Calculated properties

- triclinic ordered Hf0.875Zr0.125O2 in No. 2, fluorine substituting for oxygen (FO): the study of a defect in HSE06 (with r2SCAN's lattice and size correction) donor level below the CBM (HSE06) 0.48 eV, min(ET − EV, EC − ET) for the deepest defect level in HSE06 0.48 eV
- monoclinic Zn3Te2Se in No. 9: the study of doping limits (r2SCAN+rVV10, against HSE06's band edges) n-type dopability limit below the conduction-band minimum (CBM) 0.292 eV, VBM-referenced Fermi energy at the hole-doping limit -0.54 eV
- Mo2MnB2 in P4/mbm, (301) surface: r²SCAN E_vac − EF 4.4 eV
- orthorhombic NaSr2O in No. 67: r²SCAN V/N 38 Å³/atom